| formula | space group | system | functional | remark | ΔE_f [eV] |
|---|---|---|---|---|---|
| triclinic AlSeO4F | P-1 | neutral point defect Al_Se, 28-site supercell, all Δμ = 0 relative to the elemental phases | MACE-MPA-0+D3(BJ) (machine-learned potential) | doubtful | -0.46 |